{"compound": "gaseous SeF2", "system": "name: selenium difluoride", "method": "G0W0@ωB97X-D3(BJ)//ωB97X-D3(BJ)", "BE of occupied level 1 (levels counted from the highest, degeneracies grouped) [eV]": 10.0, "BE of occupied level 2 (levels counted from the highest, degeneracies grouped) [eV]": 15.1, "BE of occupied level 3 (levels counted from the highest, degeneracies grouped) [eV]": 15.4, "BE of occupied level 4 (levels counted from the highest, degeneracies grouped) [eV]": 15.8, "BE of occupied level 5 (levels counted from the highest, degeneracies grouped) [eV]": 16.8, "BE of occupied level 6 (levels counted from the highest, degeneracies grouped) [eV]": 17.1}